According to PBEsol, Rb4MoS4 in P-43m (+3.6% shear strain between [110] and [001]) has a calculated band gap of 0.23 eV. At the AM05 level, TiSiO4 in Cmmm shows a lowest optical phonon at the zone centre (negative if imaginary) of 76.88 cm⁻¹. According to DD-r²SCANH, ordered Hg0.125Cd0.375Zn0.5Te in R3m has a calculated smallest direct gap of 1.273 eV. As measured, BaCrO4 (Pnma) has a formation enthalpy of -2.4978 eV/atom (298 K). According to WC, barite-type barium chromate (remark: doubtful: it includes the strain energy of another functional's geometry) has a formation energy of -2.43 eV/atom. At the r²SCAN+D3(BJ)-ATM level, C2H6Se6 in P21/c shows an electron effective mass of 1.52 m_e. According to HSE06, Ta2Co in I4/mcm has a formation energy of -0.06 eV/atom. According to r2SCAN, SrIn in R-3m (initially R-3m) has a lattice constant a of 5.101 Å, a lattice constant c of 19.45 Å, a density of 4.602 g/cm³, a mean distance to the nearest neighbour of 3.195 Å and a shortest distance from In to another atom of 3.106 Å. According to HSE06, Y5ScIn2O2 in Amm2 has a calculated band gap of 0.00 eV. At the HSE06 level, ZnIn2GeO6 in R3 shows a calculated smallest direct gap of 3.361 eV. At the MACE-MPA-0 (machine-learned potential) level, chalcopyrite silver aluminium selenide in I-42d (uniaxially strained by +0.5% along [001]) shows an energy relative to the unstrained cell of 0.048 meV/atom and a uniaxial stress, positive in tension of 0.121 GPa. At the r2SCAN level, ilmenite-type zinc metatitanate in R-3 ((0001) in-plane biaxial strain of +2%) (remark: doubtful) shows a hole mass (harmonic mean over directions) of 1.561 m_e. At the PBEsol level, HfCo2NiSi5 in P3m1 shows a formation energy of -0.56 eV/atom. According to PBEsol, Li3NbS2Se2 in Cmm2 (+1.6% biaxial (100) strain at constant perpendicular cell length) (remark: doubtful) has a hole mass (harmonic mean over directions) of 1.827 m_e. At the LDA level, Ca2Ir2Pb in Immm (remark: doubtful: it includes the strain energy of another functional's geometry) shows a formation energy of -0.34 eV/atom. According to HISS, NbCr3Al2C2 in P3m1 (-1% biaxial strain in the (0001) plane) has an energy relative to the unstrained cell of 3.426 meV/atom and a mean in-plane stress, positive in tension of -4.728 GPa. As measured, FeS (troilite) has a bulk modulus of 82 GPa (single crystal, isothermal, diamond-anvil XRD). At the SevenNet-0 (machine-learned potential) level, FeS (iron(II) sulfide) in P63/mmc shows a bulk modulus of 86 GPa.